DFT results

| Formula | Case | Method | Remark | Result |
|---|---|---|---|---|
| otherwise H-covered Si(110) | band of the antisymmetric deformation of CH3 bonded to Si (2 modes per cell) at the reacting site before the step SiH2CH3* → SiH* + CH4(g) (at two bonded surface atoms (Si-SiH2CH3 and Si-H)), 1.3 nm² cell | DFT (PBEsol) | not checked against measurements; rough, from few k-points | IR band intensity per simulation cell (sum over both field directions parallel to the surface) 1.9 km/mol |
| α-cristobalite SiO<sub>2</sub>(101) slab bearing 4.9 single silanols (≡Si-OH) per square nanometer of surface | band of the C-H stretch of CH bonded to two C and Hf (5 modes per cell) at the reacting site after the step O-H* + HfCp(NMe2)3 → O-Hf(C5H5)(NMe2)2* + HNMe2, computational cell 1.6 nm² in area | DFT (PBEsol) | not checked against measurements; the product may have lower forms | I<sub>IR</sub> per cell (E ⊥ surface) 9.0 km/mol |
| β-Si<sub>3</sub>N<sub>4</sub>(0001) functionalized with NH<sub>2</sub> at 6.0/nm² and NH at 6.0/nm² | band of the scissor of NH2 bonded to two Si (one mode per cell) at the reacting site before the step N-MoF5* + N2H4 → N-MoF4(NHNH2)* + HF (earlier: MoF6 binds at N-H and loses F as HF; one surface proton had also moved), computational cell 1.5 nm² in area | rev-vdW-DF2 | not checked against measurements | I<sub>IR</sub> per cell (E ⊥ surface) 16 km/mol |
| hydroxylated (001) surface of monoclinic HfO<sub>2</sub> with 7.6 bridging OH groups per nm² | band of the bend of OH bonded to two Hf (the 2nd highest in wavenumber of 3 such; one mode per cell) at the reacting site after the step O-H* + SiMe3(NMe2) → O-SiMe3* + HNMe2, computational cell 1.1 nm² in area | r²SCAN+rVV10 | not checked against measurements; the product may have lower forms | I<sub>IR</sub> per cell (E ⊥ surface) 0.0 km/mol |